Computed values

SiH3N(CH3)2* → N(CH3)2* + SiH3* over NiSi(111) terminated by Ni and Si, PF3 precoverage 2.6 nm⁻², surface cell area 1.16 nm² / rev-vdW-DF2 (remark: this method missed its lab check on clean surfaces' barriers; the layer rearranges into a higher form than its reference, and a lower one may exist; an adsorbed state may be short-lived; the saddle has no imaginary mode on a rigid slab) / barrier height from the adsorbed reactant to the transition state 0.27 eV
the reaction N2* → 2 N* on Ir(211) precovered with 9.1 NH per nm², 1.09 nm² cell / RPBE//rev-vdW-DF2 (remark: the layer rearranges into a higher form than its reference, and a lower one may exist; the barrier may be too high, as the path starts above the reactants' lowest state; the reactant is unbound in this method, so this means little) / barrier height from the adsorbed reactant to the transition state 3.06 eV
the reaction cyclo[C(CH3)CH(SiI2)CHCHCH]* → cyclo[C(CH3)CH(SiI)CHCHCH]* + I* on Sc/Si-terminated ScSi(010) (axes c < a < b) / RPBE//rev-vdW-DF2 / barrier height from the adsorbed reactant to the transition state 0.17 eV
the reaction H2* → 2 H* on Mo(321) precovered with 6.3 I per nm², 1.11 nm² cell / optB88-vdW//rev-vdW-DF2 (remark: the same calculation in rev-vdW-DF2 missed its lab check on clean surfaces' barriers; an adsorbed state may be short-lived; getting through the layer probably has a higher barrier; the saddle is mainly another motion than the bond's breaking) / barrier height from the adsorbed reactant to the transition state 0.14 eV
the reaction Rh(C2H4)2(acac)* → Rh(CH3C(O)CHC(CH2)O)(C2H4)2* + H* on Rh(111) precovered with 15.9 Si per nm², 1.57 nm² cell, acac: acetylacetonate / RPBE//rev-vdW-DF2 (remark: the reactant is unbound in this method, so this means little) / barrier height from the adsorbed reactant to the transition state 2.05 eV
the reaction SiCl3N(C(CH3)(NCH(CH3)2))(CH(CH3)2)* → iPr-amd* + SiCl3* on Co/Si-terminated CoSi2(110), iPr-amd: N,N'-diisopropylacetamidinate / RPBE//rev-vdW-DF2 (remark: a lower, chelated state may have been missed; only an estimate, as no saddle converged; the reactant is unbound in this method, so this means little) / barrier height from the adsorbed reactant to the transition state 1.71 eV
HCOOH* dissociation to COOH* and H* on the Ru(0001) surface at a Cp precoverage of 1.9 nm⁻², surface cell area 1.59 nm² / RPBE//rev-vdW-DF2 / barrier height from the adsorbed reactant to the transition state 0.54 eV / Ea of the reverse step, with the products adsorbed apart as the reference 1.24 eV
reaction Ni(Me-amd)2* → Ni(CH3NC(CH3)NCH2)(Me-amd)* + H* on Al/Ni-terminated NiAl(110) precovered with 21.9 Ni per nm², 1.64 nm² cell, Me-amd: N,N'-dimethylacetamidinate / optB88-vdW//rev-vdW-DF2 (remark: the same calculation in rev-vdW-DF2 missed its lab check on clean surfaces' barriers; the surface itself rearranges; the program warned about an electronic state) / barrier height from the adsorbed reactant to the transition state 0.71 eV